DFT results

Task: estimate the r2SCAN meta-GGA result for BiTa3O9(10-2) (P21/m).
Answer: surface energy per unit area 0.74 J m-2

Task: estimate the r2SCAN meta-GGA result for Ca6HfS8 (Fm-3m).
Answer: r2SCAN-BTE κ_l ∥ a at 300 K 5.46 W/m·K, b-axis lattice thermal conductivity at 300 K from the Boltzmann transport equation with r2SCAN 5.46 W/m·K, phonon thermal conductivity along the c axis at 300 K from r2SCAN Boltzmann transport calculations 5.46 W/m·K, phonon mean free path at 50% cumulative lattice thermal conductivity at 300 K (BTE, r2SCAN) 26.6 nm, direction-averaged phonon thermal conductivity of the isotopically pure crystal at 300 K from the Boltzmann transport equation with r2SCAN 5.56 W/m·K and fractional four-phonon contribution to the inverse lifetime of heat-carrying phonons at 300 K from Boltzmann transport theory at the r2SCAN level 6.3 %

Task: estimate the HSE06 hybrid DFT result for Rb2KMoCl6 (Fm-3m).
Answer: computed bandgap energy 3.61 eV

Task: estimate the r2SCAN meta-GGA result for SnIrSe(100) (P21/c).
Answer: surface energy per unit area 1.07 J m-2

Task: estimate the r²SCAN+rVV10 result for TlInS2-III (P63/mmc).
Answer: shear modulus μ 27 GPa and Young's modulus (Y) 70 GPa

Task: estimate the derived from AMSET without the carriers' screening of phonons (r²SCAN's bands fitted to HSE06's, with spin-orbit coupling), and from the phonons' Boltzmann equation (r²SCAN+rVV10) result for Mg2Ga2Te2S3 (P-3m1).
Answer: peak p-type ZT at 600 K with the lattice thermal conductivity scaled from 300 K 0.164

Task: estimate the AMSET without the carriers' screening of phonons (r²SCAN's bands fitted to HSE06's, with spin-orbit coupling) result for SrIn2As2 (P2/m).
Answer: relative contribution of polar optical phonons to electron scattering in the pure crystal at 600 K 97 %, AMSET peak σS² along the most favourable axis divided by σS² along the least favourable axis at equal n-type doping and 600 K 3.2, AMSET power factor at 600 K and optimal electron doping along the most favourable axis 10.0 μW/(cm K²), electrical conductivity at an electron concentration of 10¹⁹ cm⁻³ and 600 K (AMSET) 254 S/cm and electron drift mobility μ computed using AMSET at a carrier density of 10¹⁹ cm⁻³ and 600 K 158 cm²/Vs

Task: estimate the r2SCAN meta-GGA result for Ti3VMo (P21/m).
Answer: enthalpy of formation -0.05 eV atom⁻¹

Q: What does r2SCAN meta-GGA give for Y2Fe2Si2B (C2/m)?
A: The shear modulus μ is 76 GPa and the Young's modulus (Y) is 182 GPa.

Task: estimate the r2SCAN meta-GGA result for Y3CuSiSe7 (P63).
Answer: computed bandgap energy 1.89 eV

Q: What does r2SCAN meta-GGA give for Sc6BeTe2 (P-62m)?
A: The logarithmic average phonon frequency ω_log in r2SCAN is 14.5 meV, the intrinsic London penetration depth calculated with r²SCAN is 105 nm, the clean-limit coherence length (r2SCAN) is 139 nm, the superconducting gap variation over the Fermi surface (r2SCAN) is 97 % and the r2SCAN-calculated λ × mean-squared phonon energy is 273 meV².

Q: What does r2SCAN meta-GGA give for Mg6CdZnO8 (P4/mmm)?
A: The incompressibility is 165 GPa.

Task: estimate the r2SCAN meta-GGA result for La2IrAu (P21/m).
Answer: net magnetization 0.00 μ_B/atom

Q: What does r²SCAN, for the best-conducting or the mean polarisation give for La2O (P4/mmm) (remark: above a zero of ε1 at 5.51 eV that is too damped to count)?
A: The first plasmon energy E_p (best-conducting or mean polarisation) is 12.32 eV.

Task: estimate the r2SCAN meta-GGA result for Ca3Bi4 (Cmcm).
Answer: atomic volume 32.5 Å³/atom

Q: What does r²SCAN, static, by perturbation theory give for P4Se5 (P21)?
A: The largest zero-frequency second-harmonic coefficient d for co-polarized fields is 38.70 pm/V and the powder-averaged static SHG coefficient is 28.87 pm/V.

Task: estimate the r²SCAN+rVV10 result for PbTe3 (P4/mmm).
Answer: atomic volume 33.1 Å³/atom

Task: estimate the r2SCAN meta-GGA result for Nd3Cu4Sn4 (Immm).
Answer: spectral bandwidth of optical hyperbolicity 0.00 eV, C* 1, CIELAB lightness 74.7, a* (redness/greenness) -1, b* (yellowness/blueness) -1 and plasma energy (minimum over polarisation directions) 2.43 eV

Q: What does DFT (PBEsol) give for LaAu3In4 (P4/mmm)?
A: The shear modulus μ is 23 GPa and the Young's modulus (Y) is 64 GPa.

Task: estimate the r2SCAN meta-GGA result for Nb2Mn3Ir (P63/mmc).
Answer: atomic volume 14.9 Å³/atom

Task: estimate the r2SCAN meta-GGA result for Tb2V2O7 (Fd-3m).
Answer: atomic volume 11.4 Å³/atom

Task: estimate the Meep, on r²SCAN result for Fe7Co (Im-3m).
Answer: wire-grid polarizer extinction ratio at 365 nm 35.3 dB and TM transmittance of the wire-grid polarizer at 365 nm 65 %

Q: What does HSE06 hybrid DFT give for In3GaN4 (Cm)?
A: The N_v*K* for holes (HSE06) is 1.1, the HSE06 hole effective mass along the lightest direction is 0.71 m₀, the maximum effective mass of holes over all directions with the HSE06 hybrid functional is 2.16 m₀, the HSE06 minimum direct VB1–VB2 splitting near the VBM is 0.02 eV, the assured hole Fermi surface complexity factor (HSE06) is 1.1 and the assured hole density-of-states effective mass (HSE06) is 1.30 m₀.

Q: What does r²SCAN+rVV10 give for Ag4Hg3Sn2Se9 (P1)?
A: The ρ_calc is 6.79 g/cm^3, the decomposition energy ΔE_d (compound minus competing phases) is 28 meV atom⁻¹ and the crystal binding energy relative to isolated atoms is 2.81 eV atom⁻¹.

Q: What does HSE06 hybrid DFT give for Cd6MnO8 (Fm-3m)?
A: The computed bandgap energy is 1.70 eV.

Q: What does HSE06 hybrid DFT give for Ca2La2O5 (Cmce)?
A: The enthalpy of formation is -3.14 eV atom⁻¹.

Q: What does r2SCAN meta-GGA give for Fe2CrAl (Fm-3m)?
A: The atomic volume is 12.0 Å³/atom.

Task: estimate the r²SCAN, for the best-conducting or the mean polarisation result for PrThPd6 (Fm-3m).
Answer: first plasmon energy E_p (best-conducting or mean polarisation) 0.94 eV

Q: What does HSE06 hybrid DFT give for BiCuTe2 (P3m1) (remark: without spin-orbit coupling)?
A: The computed bandgap energy is 1.06 eV.

Task: estimate the r²SCAN+rVV10, with independent particles result for Co2PdTe6 (P-31m).
Answer: extinction coefficient k of the film at 365 nm 2.67 and n (film, λ = 365 nm) 1.96

Task: estimate the HSE06 hybrid DFT result for Cu2CoSnS4 (I-42m).
Answer: computed direct gap E_g^dir 1.57 eV

Q: What does HSE06 hybrid DFT give for AgCdInS3 (C2221)?
A: The atomic volume is 25.0 Å³/atom.